| Formula | Space group | Method | Volume [Å³/atom] |
|---|---|---|---|
| Ta4K6O13 | P4/mmm | HSE06 | 14.5 |